First-principles data

When the (100) surface of Au13Cu2 (P-1) (9.9 Å film) is calculated with WC, the electron work function is 5.13 eV.

When the CNTi<sub>2</sub>W<sub>2</sub> (100) surface (I-4m2, tetragonal) (4.2 Å thick) is calculated with DFT-r2SCAN, the electron work function is 3.93 eV.

We ran HSE06+D3(BJ) on a sheet of Hf2NbTe6 (C2/m) (1 layer) and found that its electron work function is 4.74 eV.

We ran DFT-r2SCAN on the Co<sub>2</sub>Si<sub>3</sub> (0001) surface (P-3m1, trigonal) (9.3 Å thick) (remark: doubtful: a missing or small moment may come from starting with too little spin, or none) and found that its electron work function is 4.71 eV.

When the Hf<sub>2</sub>RuSi<sub>2</sub> (100) surface (P4/mbm, tetragonal) (9.4 Å thick) is calculated with DFT-PBEsol, the electron work function is 4.17 eV.

We ran DFT-r2SCAN on the GeIrLa (11-20) surface (P6<sub>3</sub>/mmc, hexagonal) (6.4 Å thick) and found that its electron work function is 3.44 eV.

When a neutral bromine vacancy (site 3 of 4) in a sheet of Br<sub>8</sub>Nb<sub>3</sub> (supercell size: 33 atoms) is calculated with rev-vdW-DF2 (remark: doubtful), the electron work function is 4.64 eV.

When the C<sub>2</sub>HfTi<sub>2</sub> (11-20) surface (R-3m, rhombohedral) (6.3 Å thick) is calculated with DFT-HSE06, the electron work function is 3.24 eV.

When the (101) surface of Ti4CoBi2 (I4/mcm) (8.7 Å film) is calculated with HSEsol, the electron work function is 3.83 eV.

We ran DFT (LDA) on the (10-11) surface of Y4Ir2Pd (R-3m) (12.3 Å film) and found that its electron work function is 3.09 eV.

We ran HSE03 on the (0001) surface of Fe3As (P63/mmc) (4.2 Å film) and found that its electron work function is 4.38 eV.

When the FeNi<sub>5</sub>Pd<sub>2</sub> (100) surface (I4/mmm, tetragonal) (7.3 Å thick) is calculated with HSE12s, the electron work function is 4.34 eV.

When a (001) film of RuIr3Co (about 10 Å thick (on the ordered crystal's own axes), with Ni for the outermost Ir) is calculated with HSEsol (remark: doubtful), the electron work function is 4.59 eV.

We ran DFT-HSE06 on the (110) surface of MoPt2 (Immm) (13.5 Å film) and found that its electron work function is 5.28 eV.

When a (0001)-oriented slab of Sn<sub>2</sub>V (thickness of about 7 Å, with substitution of the outermost Sn by Al) is calculated with DFT-PBEsol (remark: doubtful), the electron work function is 4.16 eV.

We ran DFT-r2SCAN on the Pt<sub>3</sub>Sb<sub>2</sub> (110) surface (Ibam, orthorhombic) (16.7 Å thick) and found that its electron work function is 4.62 eV.